crystal; case; theory; remark; intrinsic barrier from the adsorbed state [eV]; transition state energy with respect to the separated reactants [eV]; reverse reaction barrier with the products still adsorbed [eV]
β-Si3N4(0001) with surface densities of 6.0 NH2/nm² and 6.0 NH/nm²; etch step (*N)2(*NH)Si(NH2) + FNO(g) → (*N)2(*NH)SiF + NH2(NO)(g) (FNO replacing NH2), 1.50 nm² cell; r²SCAN+rVV10; "this method missed its lab check on barriers; a lower path may exist"; 0.74; 0.31; 2.44